Calculated properties

Si, As_Si-Se_Si complex, net spin 0 μB at charge +1 and 1 μB at charge 0
functional: r2SCAN + one-dimensional multiphonon theory with HSE06 coupling
remark: depends on the cell's size; from an extrapolated curve; other routes probably dominate; such values missed their lab check badly, and real capture can be far faster
σ_n(T = 300 K) for direct multiphonon capture of an electron at a defect of charge +1: 1.3e-14 cm²

elementary step CHCHCHCHCCC* + * → CCHCHCHCCC* + H* on Mo(110)
functional: harmonic transition-state theory on RPBE//rev-vdW-DF2
log10(k_f/s⁻¹) at 200 °C: 9.6
log10(k_f/s⁻¹) at 300 °C: 10.3
log10(k_f/s⁻¹) at 400 °C: 10.8
log10 of the site-normalized backward rate constant in s⁻¹ at unit coverages, 300 °C: 5.5

a-SiO2 terminated by OH at an areal density of 4.1 nm⁻², band of the bend of OH bonded to Si (3 modes per cell) at the reacting site after the step O-H* + HfCl4 → O-HfCl3* + HCl, 1.5 nm² cell
functional: r2SCAN+rVV10
remark: one small patch, and a learned potential made the glass; the product may have lower forms
relative contribution of the named vibration to the band: 68 %

amorphous Al2O3 bearing 7.2 fluorine atoms per square nanometer, surface Al atom (bonded to F and 3 O, and to Cl of the adsorbate; 1.6 Å below the adsorbate-free surface's top heavy atom) beside intact adsorbed AlMe2Cl, coverage 0.90 per nm²
functional: r2SCAN on r2SCAN+rVV10 geometries
remark: one small patch, and a learned potential made the glass; the surface is metastable, as it has a lower form; a bond of the surface opens
ground-state partial charge on Al from Bader analysis: 2.51 e
Q_Bader of Al (final state, incl. core-hole charge): 2.90 e

interstitial O in a stack of monoclinic HfO2(010) sandwiched between TiN(001) electrodes, 2.1 Å from the electrode's outer plane at interface 1, 9.4×10¹³ per cm²
functional: hybrid DFT (HSE06)
remark: one site in one model; the defect moves or rebonds away from this site; includes another atom's leaving its site; includes a wider rearrangement of the stack; only its sign was checked against measurements
ΔSBH for electrons (positive = increase in effective work function): 0.65 eV

cubic diamond (C), Cl_C, charge -1, 2 unpaired electrons, no free-carrier scattering, 1e20 defects/cm³
functional: PBEsol (partly with r2SCAN force constants) + T-matrix and Boltzmann transport
remark: the same calculation in r2SCAN missed its lab check on dopants that give free carriers; leaves out scattering by the defect's spin or reorientation; from a small supercell, whose images affect the defect strongly; the force constants are rough
k_L (T = 300 K, boundary scattering length 20 nm): 59.3 W/mK
k_L (T = 300 K, boundary scattering length 100 nm): 142 W/mK
k_L (T = 300 K, boundary scattering length 1000 nm): 250 W/mK

Cu/Cu(1 ML)/Ru(0001) with the overlayer pseudomorphic, single adatom
functional: transition-state theory on PBEsol with r2SCAN+rVV10's prefactor
remark: not checked against measurements; the added element's arrangement is assumed; only a scale, as the barrier is under 3 kT
single-path hopping rate in the most favourable direction at 100 °C: 1.4e+11 s⁻¹
single-path hopping rate in the most favourable direction at 250 °C: 3.2e+11 s⁻¹
single-path hopping rate in the most favourable direction at 400 °C: 4.9e+11 s⁻¹

reaction ZrCl3I(g) + e⁻ → ZrCl2I(g) + Cl⁻(g)
functional: r2SCAN-D4//ωB97X-D3(BJ)
remark: not checked against measurements
thermochemical threshold at 0 K: 1.36 eV

TaN (P-62m, no. 189), H_i diffusion, at the highest saddle for diffusion along [001], H next to 1 N
functional: DFT (r2SCAN)
d_min(H-N): 1.07 Å
shortest distance from H to any N site of the undistorted host lattice: 1.05 Å
site-to-site distance d for the H jump: 2.91 Å

gaseous WF2Cl4, name: tetrachlorodifluorotungsten
functional: ωB97X-D3(BJ)
W–F distance (center to ligand): 1.839 Å
W–Cl distance (center to ligand): 2.273 Å
smallest angle subtended at tungsten by two bonded chlorine atoms: 90 degrees
maximum Cl-W-Cl angle: 180 degrees
chlorine–tungsten–fluorine angle: 90 degrees
F-W-F bond angle: 180 degrees

CuAu-ordered GaAlAs2 (P-4m2, no. 115), Ir_Al, an ordered alloy
functional: r2SCAN with HSE06 band edges
remark: spin-orbit coupling matters here, and is left out; less sure for a partly filled d or f shell; a charge may not be stable
(1-/2-) thermodynamic transition level above the valence band edge: 1.84 eV
(1-/2-) thermodynamic transition level below the conduction band edge: 0.00 eV

LuNiAl (P-62m), r2SCAN structure
functional: DFT (r2SCAN)
ballistic-limit conductance per cross-sectional area, current crossing the (0001) plane: 0.797 ×10¹⁵ S/m²
ballistic-limit conductance per cross-sectional area, current crossing the (10-10) plane: 0.443 ×10¹⁵ S/m²
ballistic-limit conductance per cross-sectional area, current crossing the (11-20) plane: 0.452 ×10¹⁵ S/m²
ballistic-limit conductance per cross-sectional area, current crossing the (10-11) plane: 0.777 ×10¹⁵ S/m²

ZnO (P63mc, no. 186), He_i at the I1 fault lying in the (0001) plane, charge 0
functional: HSE06 on r2SCAN geometries
remark: not checked against measurements
minimum segregation energy over the fault sites (E_seg < 0 when bound): 0.281 eV
ΔE_seg (most favorable site near the fault, negative = segregation favored): -0.001 eV

hydroxylated monoclinic HfO2(-111) slab carrying 2.3 bridging and 2.3 terminal OH groups per square nanometer, band of the Hf-Cl stretch of Cl bonded to Hf (one mode per cell) at the reacting site after the step (O)2HfCl2* + H2O → (O)2HfCl(OH)* + HCl (earlier: HfCl4 binds at O-H and loses Cl as HCl, then the grafted group loses Cl as HCl to another O-H), 1.3 nm² cell
functional: r2SCAN+rVV10
remark: the product may have lower forms; less sure, as it couples to atoms that were held
relative contribution of the named vibration to the band: 68 %

glassy InGaZnO4, Ga atom (bonded to 4 O; 2.61 Å from the defect) at an O vacancy (charge +2; the missing O was bonded to 1 In and 2 Ga; nearest metals In at 2.1 Å, Ga at 2.6 Å, Ga at 2.7 Å, Ga at 2.8 Å and Zn at 3.0 Å)
functional: LAK on r2SCAN geometries
remark: such values missed their lab check; a learned potential made the glass; includes a lasting rearrangement of the glass
gallium-71 quadrupolar coupling C_Q: 12.3 MHz

W-site La in free-standing 2H-WS2 single layer
functional: r2SCAN+rVV10 with spin–orbit coupling
remark: such values missed their lab check
(1+/0) thermodynamic transition level above the valence band edge: -0.23 eV
(1+/0) thermodynamic transition level below the conduction band edge: 1.94 eV
defect level ε(+1/0) with respect to the vacuum level: -5.95 eV
(0/1-) thermodynamic transition level above the valence band edge: 0.70 eV
(0/1-) thermodynamic transition level below the conduction band edge: 1.01 eV
defect level ε(0/-1) with respect to the vacuum level: -5.02 eV

bare W(110), reaction Hf(MeCp)2Me(OMe) → C14H19HfO* + H* (by C-H scission; Hf(MeCp)2Me(OMe) = methoxo(methyl)bis(methylcyclopentadienyl)hafnium) at a full inhibitor layer of butanal (bound by butanal → C4H7O* + ½ H2; 4.0 per nm²), less one molecule per cell,, 1.48 nm² cell, gas at 10 Pa
functional: transition-state theory on rev-vdW-DF2//r2SCAN+rVV10
remark: not checked against measurements; with estimated vibrations
Arrhenius activation energy E_a with the adsorbed state as initial state, T = 250 °C: 0.99 eV
log10[k(250 °C)/s⁻¹] for the adsorbed precursor state reacting: 1.1
log10 of the rate constant of the reverse reaction in s⁻¹ at 250 °C: 7.6
log10 of the reaction probability per surface collision at 250 °C: -9.6

W2N (I41/amd, no. 141), random distribution of Cl on the N sublattice, 12.0 per 100 lattice sites, or 36% of the N sites
functional: DFT (PBEsol)
remark: the lattice partly rebuilt itself on relaxing; a cell changed shape, which a film might not allow; not fully relaxed
shortest Cl–Cl distance: 2.60 Å
shortest Cl–N distance: 2.41 Å
shortest Cl–W distance: 2.28 Å
shortest N–N distance: 2.55 Å
shortest N–W distance: 1.93 Å
shortest W–W distance: 2.44 Å

monoclinic (P21/c) ZrO2 with Al on 3.12% of the cation sites and F on 1.56% of the anion sites, stress-free, one quasi-random Zr31AlO63F cell
functional: DFT-LDA
remark: not checked against measurements
shortest pseudocubic lattice parameter: 5.082 Å
intermediate-length cell edge in the pseudocubic setting: 5.159 Å
max(a_pc, b_pc, c_pc): 5.253 Å

argutite (GeO2), W_i
functional: DFT (r2SCAN)
remark: the guest may have taken a host atom's site; this charge state isn't settled
tungsten Bader net charge at a total defect charge of +6: 3.16 e
tungsten Bader net charge at a total defect charge of +5: 2.80 e

CsCl-type RuAl Σ3 (111)[1-10] symmetric tilt boundary with Co replacing Ru, 6.49 solute atoms per nm²
functional: PBEsol + Landauer transport
remark: the same calculation in r2SCAN missed its lab check on pure metals' clean boundaries; the functionals differ widely on the added resistance; what a magnetic solute adds depends strongly on the functional; the functionals differ on the solute's moment; may not be converged; its magnetic state is unsure
specific resistance for spin-up electrons: 1.92 fΩ m²
spin-resolved specific resistance (spin down): 1.92 fΩ m²

exchange reaction MoO2Cl2(g) + SiH3N(CH3)2(g) → MoO2(N(CH3)2)Cl(g) + SiH3Cl(g)
functional: CCSD(T)//ωB97X-D3(BJ)
remark: not checked against measurements; its basis overbinds saddles with such heavy atoms, so the barrier is probably too low
enthalpy barrier at 298 K with respect to the free reactants on the singlet potential energy surface: 11.9 kJ mol⁻¹

elementary step CF2* + * → CF* + F* on Ir(211)
functional: rev-vdW-DF2
r(C···F) of the scissile bond in the transition structure: 1.78 Å
imaginary frequency of the transition state (magnitude, rigid slab): 325 cm⁻¹
q_Bader(ads) at the TS: -0.58 e
ΔZPE‡ (forward): -0.04 eV

gas-phase dissociative ionization e⁻ + Mg(allyl)2 → Mg(allyl) + allyl⁺ + 2 e⁻
functional: r2SCAN-D4//ωB97X-D3(BJ)
remark: not checked against measurements
thermochemical threshold at 0 K: 10.31 eV